First-principles data

ferroelectric o-phase (Pca21) Hf0.5Zr0.5O2 (001) layer between two grounded W (110) contacts, 8 cation planes thick, ordered alloy, bcc W strained to fit the film, abrupt single-domain model, polarization counted from cubic fluorite, with Mg in place of all the outermost cations and 1 O removed for each outermost cation at its top interface; PBEsol on r²SCAN+rVV10 geometries (remark: not checked against measurements; such voltages were far off in lab checks, mostly with the wrong sign); V_built-in (top-electrode minus bottom-electrode electron barrier, zero electric displacement) 0.72 V
ferroelectric Pca2_1 Hf0.5Zr0.5O2(001) film sandwiched between Ta-terminated TaN(111) electrodes under short-circuit conditions, 8 cation planes thick, ordered alloy, rock-salt TaN strained to fit the film, abrupt single-domain model, polarization counted from cubic fluorite, with 1/2 H added for each outermost cation at its top interface; PBEsol on r²SCAN+rVV10 geometries (remark: not checked against measurements; an electrode reconstructed; such voltages were far off in lab checks, mostly with the wrong sign); V_built-in (top-electrode minus bottom-electrode electron barrier, zero electric displacement) -0.36 V
ferroelectric t-PbZr0.5Ti0.5O3(001) (P4mm) between (001)-oriented silver plates with no voltage across them, 16 cation planes thick, ending in (Zr,Ti)O2 below and PbO above, ordered alloy, fcc Ag strained to fit the film, single domain; RPBE on r²SCAN+rVV10 geometries (remark: not checked against measurements; sensitive to the k-mesh; an interface reacted; a band edge may be pinned at the Fermi level; such voltages were far off in lab checks, mostly with the wrong sign); V_built-in (top-electrode minus bottom-electrode electron barrier, zero electric displacement) 0.29 V
a shorted capacitor of polar (Pca21) ZrO2 (001) between Mo(110) electrodes, 8 cation planes thick, bcc Mo strained to fit the film, abrupt single-domain model, polarization counted from cubic fluorite, with 1/2 O removed for each outermost cation at its top interface; PBEsol on r²SCAN+rVV10 geometries (remark: not checked against measurements; such voltages were far off in lab checks, mostly with the wrong sign); V_built-in (top-electrode minus bottom-electrode electron barrier, zero electric displacement) -0.18 V
a shorted capacitor of tetragonal (P4mm) PbTiO3 (001) between Al(001) electrodes, 16 cation planes thick, ending in TiO2 below and PbO above, fcc Al strained to fit the film, abrupt single-domain model; LDA on r²SCAN+rVV10 geometries (remark: not checked against measurements; carriers spilled into the film in r2SCAN+rVV10, so barriers and fields reflect a pinned band edge, not the interface; an electrode reconstructed; sensitive to the k-mesh; such voltages were far off in lab checks, mostly with the wrong sign); V_built-in (top-electrode minus bottom-electrode electron barrier, zero electric displacement) 0.56 V
wurtzite AlN(0001) sandwiched between short-circuited Ru(0001) electrodes, 8 cation planes thick, hcp Ru strained to fit the film, abrupt single-domain model, with 2/3 N added for each outermost cation at its top interface; TASK on r²SCAN+rVV10 geometries (remark: not checked against measurements; such voltages were far off in lab checks, mostly with the wrong sign); V_built-in (top-electrode minus bottom-electrode electron barrier, zero electric displacement) -0.73 V